Computed values

DFT (r2SCAN) run on monoclinic Ba4RhAs in P2_1/c finished: ΔH_f = -0.61 eV per atom
DFT (r2SCAN) run on Hf2Nb3P2 in C2/m finished: small-sphere absorption in water over the 400–700 nm range = 12 μm²/μm³, small-sphere absorption in water over the 700–1350 nm range = 4.7 μm²/μm³
r2SCAN+rVV10 run on C9H11N3O2S in Cc finished: average Bader volume of C = 9.2 Å³, average Bader volume of H = 4.8 Å³, average Bader volume of O = 15.9 Å³, average Bader volume of N = 12.4 Å³, average Bader volume of S = 31.7 Å³
DFT (r2SCAN) run on trigonal Y2PdPt3In2 in P3m1 finished: first-neighbor distance r(Pt–In) = 2.74 Å, first-neighbor distance r(Pd–In) = 2.75 Å, first-neighbor distance r(Y–Pt) = 2.97 Å
DFT (r2SCAN) run on orthorhombic LaCuGa in Pnma finished: main component V_zz of the EFG tensor at La = 10.1 ×10²¹ V/m², La-site field-gradient asymmetry parameter = 0.53, La quadrupolar coupling magnitude = 50.4 MHz, highest-frequency La NQR line = 10.5 MHz, main component V_zz of the EFG tensor at Cu = 1.85 ×10²¹ V/m², Cu-site field-gradient asymmetry parameter = 0.22
DFT (r2SCAN) run on tetragonal KBa2Bi2O7 in I4mm finished: Re ε_r at 633 nm wavelength = 0.78, imaginary part of the dielectric constant at a wavelength of 633 nm = 0.33
r2SCAN+rVV10 run on orthorhombic CsGdSiS4 in P2_12_12_1 finished: ⟨μ_spin(Gd)⟩ including induced moments = 7 Bohr magnetons
hybrid DFT (HSE06) run on rhombohedral ThH2Cl2 in R-3m finished: computed E_gap = 3.84 eV
DFT (r2SCAN) run on tetragonal Pt8Te in I4/mmm finished: N(E_F) including spin-orbit coupling = 0.98 per eV per atom
DFT (r2SCAN) run on cubic Sc6Ag2CO in Fm-3m finished: mean net atomic charge of Sc from Bader analysis = 1.49 e, mean net atomic charge of Ag from Bader analysis = -2.50 e, mean net atomic charge of C from Bader analysis = -2.39 e, mean net atomic charge of O from Bader analysis = -1.58 e
DFT (r2SCAN) run on rhombohedral KPuO2 in R-3m finished: μ_0M = 0.84 T
r2SCAN+rVV10 run on triclinic SnF3 in P-1 finished: energy above hull (E_hull) = 39 meV atom⁻¹, cohesive energy E_c = 4.14 eV per atom, crystal density = 5.01 g/cm³, E_form (SOC) = -2.598 eV per atom
DFT (r2SCAN) run on orthorhombic CaPb2PtO6 in Cmmm finished: g(E_F) = 0.13 per eV per atom
r2SCAN+U+rVV10 run on tetragonal Rb2WI6 in I4/m finished: m_h (∥ ab) = 0.86 m0, hole effective mass along the c axis = 2.5 m0
r2SCAN+U run on NaBaNpCl6 in P-31c finished: average volume per atom = 32.6 Å³/atom
r2SCAN+rVV10 run on tetragonal PbHg2S2I2 in P4/mbm finished: computed E_gap = 1.80 eV
hybrid DFT (HSE06) run on tetragonal SrLa2Cr2O7 in I4/mmm finished: computed min. direct gap = 3.45 eV
DFT (r2SCAN) run on orthorhombic Cu4AlSi in Cmcm finished: Cu 3d projected DOS at the Fermi level (states/eV per Cu atom) = 0.093, Al 3p projected DOS at the Fermi level (states/eV per Al atom) = 0.34, Si 3p projected DOS at the Fermi level (states/eV per Si atom) = 0.48
DFT (r2SCAN) run on skutterudite LaOs4As12 finished: g(E_F) = 0.53 per eV per atom
r2SCAN+U+rVV10 run on trigonal Cr3TeI6Br in P3m1 finished: valence-band effective DOS at 300 K = 1.2e+20 cm⁻³, ΔE to next VB (same spin) = 0.00 eV, E_VBM − E_VBM(opposite spin) = 0.02 eV
r2SCAN+U run on monoclinic Rb3Ca2PuO6 in C2/m finished: first-neighbor distance r(Pu–O) = 2.17 Å, first-neighbor distance r(Ca–O) = 2.40 Å, first-neighbor distance r(Rb–O) = 2.84 Å
DFT (r2SCAN) run on tetragonal Ta3PdAg in I4mm finished: average Bader volume of Ta = 16.6 Å³, average Bader volume of Pd = 18.1 Å³, average Bader volume of Ag = 17.7 Å³
DFT (r2SCAN) run on Zr6AgAu in I4/mmm finished: average Bader volume of Zr = 20.5 Å³, average Bader volume of Ag = 22.6 Å³, average Bader volume of Au = 26.6 Å³
DFT (r2SCAN) run on hexagonal TiZn3 in P6_3/mmc finished: ρλ along the worst axis = 17.6 ×10⁻¹⁶ Ω m²